Calculated properties

Crystal  Symmetry  Case  Theory  Remark  Result
diamond cubic Si  Fd-3m  defect pair of Te on a lattice site and S on a lattice site, charge +2, C3v symmetry, atom: the defect's S, with 3 Si as neighbours  r²SCAN  -  on-site IFC along the stiffest principal axis (rest of the lattice fixed) 11.3 eV/Å²; self-force constant along the middle principal axis with the rest of the lattice frozen 11.1 eV/Å²; on-site force constant along the softest direction (all other atoms fixed) 3.01 eV/Å²
a regular Ge-Ge bond with added 2 H near the interface of GeO2 on Ge(001)  -  1.1 Å into the Ge from interface 1  HISS  one site in one model; not checked against measurements  Eb relative to 2 free H atoms (positive if bound), at fixed charge q = 0 4.16 eV; binding energy relative to 2 free H atoms (positive if bound), Fermi level at mid-gap of Ge 4.16 eV; energy released on binding 2 free H atoms, EF = E_CBM of Ge 4.16 eV
a-In-Zn-O (cation ratio In:Zn = 1:2)  -  O atom (bonded to 2 In and 2 Zn; 3.86 Å from the defect) at interstitial H (charge -1; as a hydroxyl; nearest metals Zn at 2.2 Å, Zn at 2.4 Å, Zn at 2.5 Å, In at 2.7 Å and In at 2.7 Å)  LAK on r2SCAN geometries  such values missed their lab check; a learned potential made the glass; metals trap two of the electrons, and in HSE06 such forms are almost never as stable as charge +1; includes a lasting rearrangement of the glass  C_Q(¹⁷O) 1.76 MHz
CaF2  Fm-3m  defect pair of a vacancy on the F sublattice and a Na substitutional on Ca, in its lowest form at each charge  HSE06  the supercell may bias an open shell's anisotropy; not checked against measurements  ∂E^f/∂ε_biax, (001) plane, tensile ε > 0, q = -1, EF = VBM -46 meV/%; minimum ∂E_form/∂ε over orientations, uniaxial tension along [110] with lateral relaxation, charge state -1, Fermi level at Ev -13 meV/%; upper limit over orientations of the formation energy vs. tensile strain slope, uniaxial stress along [110], charge -1, Fermi energy at the valence band edge -11 meV/%
zircon-type HfSiO4  -  Cu substitutional on Hf, charge 0, spin 3/2, about Cs symmetry, nucleus: O with 1 Si at 1.62 Å, 1 Cu at 2.18 Å and 1 Hf at 2.21 Å, 2.18 Å from the atom with the most spin, mean of 2 alike  r2SCAN on HSE06 geometries  a lower, rearranged state exists; the ground state is unsure  ¹⁷O nuclear quadrupole coupling e²Qq/h 3.65 MHz; spin-up minus spin-down electron count in the atom's Voronoi cell 0.084 electrons
OH-terminated m-ZrO2(-111) (4.5 bridging OH nm⁻²)  -  surface Zr atom (bonded to 6 O, and to N of the adsorbate; 1.2 Å below the adsorbate-free surface's top heavy atom) beside the adsorbed product of the step O-H* + SiH(NMe2)3 → O-SiH(NMe2)2* + HNMe2, coverage 0.75 per nm²  PBEsol ΔSCF on r2SCAN+rVV10 geometries  its lab check passed, but had no case like this; its calibration, in a metal, may not carry over; the product may have lower forms; less sure for a transition metal in a compound  Zr 3d5/2 core ionization energy (relative to the vacuum level of the surface with no adsorbate, calibrated using one experimental peak) 186.01 eV
NbSi2  P6222  free-standing 1.2 nm thick (10-10) film, 17 atomic layers, both faces Si-terminated and cut 0.66 Å above the next Si layer, 300 K, current along [0001]  PBEsol + non-self-consistent spin-orbit coupling on rescaled r2SCAN geometries  not checked against measurements  ballistic Landauer conductance per width 4.99 G₀/nm; Sharvin conductance per unit area 0.323 ×10¹⁵ S/m²; ballistic conductance per unit area relative to bulk 0.921; conductivity normalised by its bulk value at the same constant τ 0.390
amorphous SiOCN with 11% H (modelled as Si40O40N18C10H14)  -  reaction Si-N + HBr → Si-Br + H-N of one molecule with one Si-N bond, at one 1.73 Å bond picked as typical, with the attacked Si bonded to 3 O and 1 N, and the leaving N to 3 Si at angles of 115° and 122° to the bond  PBE0-D3(BJ) on r2SCAN+rVV10 geometries  the same calculation in r2SCAN+rVV10 missed its lab check on reaction energies; the glass is a bond-switching model  ΔrE relative to the infinitely separated molecule and glass, negative if exoergic 0.50 eV